Formula  System  Method  Remark  Result
fluorine-covered α-cristobalite SiO₂(101) at 4.9 F atoms/nm²  etch step (*O)2SiF2 + HF(g) + HF(g) → (*O)SiF3 + *OH + HF(g) (HF breaking the Si-O back bond, with a second HF as the proton's relay; once the site has reacted with 1 HF), 1.63 nm² supercell  r2SCAN+rVV10  -  highest occupied level of the slab relative to the vacuum level before reaction -9.26 eV; energy of the lowest unoccupied state of the initial slab, referenced to vacuum -2.27 eV; Δμ_z per cell (TS − initial surface, z pointing out of the surface) -0.26 e Å
H-Si(111) surface with each top Si atom singly terminated  etch step (*Si)SiH2F + HF(g) + H2O(g) → *SiH + H2O(g) + SiH2F2(g) (HF breaking the last Si-Si back bond, with H2O as the proton's relay), 1.15 nm² supercell  r2SCAN+rVV10  its k-points omit Γ, so the gap may be too wide  highest occupied level of the slab relative to the vacuum level before reaction -5.18 eV; energy of the lowest unoccupied state of the initial slab, referenced to vacuum -3.75 eV; highest occupied energy level of the slab relative to vacuum after the reaction step and removal of any gaseous product -5.05 eV; E_LUMO − E_vac of the slab (after the step, any gaseous product desorbed) -3.62 eV
OH/NH-terminated β-Si₃N₄(0001) (6.0 OH/nm², 6.0 NH/nm²)  etch step (*N)2(*NH)Si(OH) + HF(g) + HF(g) → (*N)2(*NH)SiF + HF(g) + H2O(g) (HF replacing OH, with a second HF as the proton's relay), 1.50 nm² supercell  r2SCAN+rVV10  one edge is a state of the slab's back; the surface is metastable, as it has a lower form  highest occupied level of the slab relative to the vacuum level before reaction -6.62 eV; energy of the lowest unoccupied state of the initial slab, referenced to vacuum -2.00 eV; highest occupied energy level of the slab relative to vacuum after the reaction step and removal of any gaseous product -6.57 eV; E_LUMO − E_vac of the slab (after the step, any gaseous product desorbed) -1.95 eV
amorphous HfO₂ film surface with an areal OH density of 6.7/nm²  full inhibitor layer of ethanol (bound by EtOH + OH* → C2H5O* + H2O), 1.19 nm² supercell, coverage of 5.9 molecules/nm²  r2SCAN+rVV10  one patch of a glass that a learned potential made  E_HOMO − E_vac of the slab -5.33 eV; LUMO energy of the slab relative to the vacuum level -0.98 eV